Calculated properties

SnIrNiLaP [P4/nmm]
functional: DFT-r2SCAN
average interband contribution to Im(ε) in the 800–2500 nm range: 18

TiWRh6 [P-6m2]
functional: DFT-r2SCAN
average interband contribution to Im(ε) in the 800–2500 nm range: 39

MoTiS3 [P2_1/m]
functional: DFT-r2SCAN
average interband contribution to Im(ε) in the 800–2500 nm range: 20

Ag3Cu7 [P4/mmm]
functional: DFT-r2SCAN
average interband contribution to Im(ε) in the 800–2500 nm range: 8.9